Simulation summary

LDA predicts that substitutional lithium on the gold site (next to 2 Au and 10 Ni) in Ni<sub>13</sub>Au<sub>3</sub> (Amm2, No. 38) (1/6 substitution) (remark: doubtful: it includes the strain energy of another functional's geometry) has a ΔE<sub>sub</sub> of -0.89 eV.